DFT results

Calculations on Ti2VIr (space group P4/mmm) with r²SCAN with spin–orbit coupling yield an orbital moment of Ir for c-axis magnetisation of -0.007 μ_B.

With DFT-r2SCAN, we obtain for Mg13Au2 (space group P-1) an electric field gradient V_zz at Au of -5.63 ×10²¹ V/m², an EFG asymmetry (Au) of 0.70, a size of the Au NMR quadrupolar coupling C_Q of 74.5 MHz and a highest zero-field quadrupole resonance frequency of the Au nuclei of 40.2 MHz.

With r²SCAN with spin–orbit coupling, we obtain for HfMn2Pt5 (space group I4/mmm) a magnetocrystalline anisotropy constant of 0.76 MJ/m³ and a magneto-crystalline anisotropy energy E_MCA of 0.29 meV per magnetic atom.

With r²SCAN+rVV10, we obtain for NiIrSb6 (space group C2/m) an electric field gradient V_zz at Ir of -3.89 ×10²¹ V/m², an EFG asymmetry (Ir) of 0.47, a size of the Ir NMR quadrupolar coupling C_Q of 76.8 MHz and a highest zero-field quadrupole resonance frequency of the Ir nuclei of 39.8 MHz.